Simulation summary

* (101)-oriented alpha-cristobalite SiO₂ with 4.9 Q3 Si-OH surface sites per nm², band of the O-H stretch of hydrogen-bonded OH2 bonded to La (one mode per cell) at the reacting site after the step La-O-H* + Hf(NMe2)4 → La-O-Hf(NMe2)3* + HNMe2 (earlier: LaCp3 binds at O-H and loses Cp as CpH, then H2O replaces the grafted group's Cp with OH, releasing CpH (twice)), 1.6 nm² cell: r²SCAN+rVV10 (remark: not checked against measurements; other bonds also changed, which the equation doesn't show; the product may have lower forms) infrared intensity (per cell, field normal to the surface) 310 km/mol